Formula & Space group & Case & Method & Remark & Maximum zone-center phonon frequency (no LO-TO splitting) [cm^-1] \\
\hline
tetragonal ReFe2Ni & P4/mmm & pressurized to 2.5 GPa & r2SCAN meta-GGA & without LO-TO splitting & 280 \\
cubic MgYAuGa & F-43m & - & PET-OMat-S (machine-learned potential) & without LO-TO splitting & 197 \\
2H-NbSe2 & P63/mmc & +1.5% biaxial strain in the (0001) plane & GFN1-xTB (tight binding) & without LO-TO splitting & 257 \\
Pb4SnSe2Te3 & R3m & - & PET-OMAD-S (machine-learned potential) & without LO-TO splitting & 141 \\
monoclinic LiYCl4 & C2/m & uniaxial strain ∥ [010]: +2%, transverse dimensions constant & HSE06+D3 & without LO-TO splitting & 306 \\
Na2CaHfTe4 & P2/m & at 2 GPa & GGA-PBEsol & without LO-TO splitting & 220 \\
monoclinic CsKLi2O2 & Cm & fixed CsKIn2O2 cell & GGA-PBEsol & without LO-TO splitting & 564 \\
rhombohedral Nb2Si3C5 & R3m & - & r2SCAN meta-GGA & without LO-TO splitting & 850 \\